r2SCAN with HSE06 band edges predicts that W on V's site in Ba2VN3 (space group Cmce) (in the growth that favours it most) (remark: further charges may be stable) has a ΔH$_f$ (E$_F$ = E$_{VBM}$ + E$_g$/2) of -0.70 eV.

r2SCAN predicts that the 193Ir Mössbauer resonance in intermetallic BaIrInSn (space group R3m) has an Ir quadrupole splitting of 3.03 mm/s, an iridium electric field gradient (V$_{zz}$) of 19.6 ×10²¹ V/m² and an Ir quadrupolar asymmetry parameter η$_Q$ of 0.00.

HSE06 gives a native oxygen interstitial (O$_\text{i}$) in tetragonal BaTiO$_3$ (remark: further charges may be stable; By its imaginary polar vibration the perfect crystal would distort at 0 K, and these numbers are for the undistorted form) a zero-phonon line for electron capture in charge state +1 of 2.68 eV, a reorganization energy for electron capture by the q = +1 defect of 1.16 eV, a mean phonon energy ħω for electron capture at q = +1 of 111 meV, a lower limit on the Huang–Rhys factor for electron capture by a center of charge +1 of 10.5, a classical barrier for nonradiative electron capture in the +1 charge state of 0.50 eV and a peak emission energy E$_{em}$ for electron capture at charge +1 (if radiative) of 1.52 eV.

r2SCAN predicts that CuMg2AlSe4 (space group I-42m) (remark: signs depend on the cell's orientation) has a r$_{63}$^ion of 0.34 pm/V and a r$_{41}$^ion of 0.05 pm/V.